Simulation summary

| Crystal | Symmetry | Case | Functional | Remark | Result | expt. |
|---|---|---|---|---|---|---|
| 3R beta-CuCNS | - | Cd<sub>Cu</sub> defect, 6.25% Cd substitution | HISS | - | computed widest gap near the Fermi level 1.844 eV; computed gap between filled and empty levels 1.439 eV; net spin moment of the cell 1 μB; largest spin moment on one atom 0.214 μB | CuCNS (β, R3m): optical gap = 3.6 eV (p-type, absorption edge at 345 nm, diffuse reflectance) |
| orthorhombic Al<sub>6</sub>PAs<sub>5</sub> | C222 | - | DD-RSH-CAM | - | computed widest gap near the Fermi level 2.180 eV; computed gap between filled and empty levels 2.180 eV | - |
| monoclinic hafnium triselenide (HfSe<sub>3</sub>) | P2<sub>1</sub>/m | - | HSE06 | - | computed widest gap near the Fermi level 0.979 eV; computed gap between filled and empty levels 0.979 eV | optical gap = 1.02 eV (ZrSe3 type, diffuse reflectance spectroscopy) |
| tetragonal ordered In<sub>0.2</sub>Al<sub>0.8</sub>P | I-4m2 | neutral Al<sub>In</sub> defect, 50-atom host supercell | PBE0 | - | computed widest gap near the Fermi level 2.926 eV; computed gap between filled and empty levels 2.926 eV | - |
| β′-molybdic oxide | - | Se<sub>Mo</sub> defect (site 2 of 2), 1 of 8 replaced | HSE06 | doubtful: the cell isn't fully relaxed | computed widest gap near the Fermi level 3.016 eV; computed gap between filled and empty levels 3.016 eV | undoped MoO3 (Pnma): optical gap = 3.1 eV (commercial sample, approximate, optical absorption edge) |
| CaMnF6 | P312 | neutral Mn interstitial, 24-atom cell | BEEF-vdW | - | computed widest gap near the Fermi level 0.883 eV; computed gap between filled and empty levels 0.000 eV | - |
| Cs2SnHg2Te4 | P-1 | neutral Hg vacancy, 36-atom cell | HSE06 | doubtful: a reported test of magnetic order or of stability may not show what is said of it | computed widest gap near the Fermi level 0.769 eV; computed gap between filled and empty levels 0.429 eV | - |
| Ag2BiInS4 | Pmn21 | - | DD-RSH-CAM | - | computed widest gap near the Fermi level 2.084 eV; computed gap between filled and empty levels 2.084 eV | - |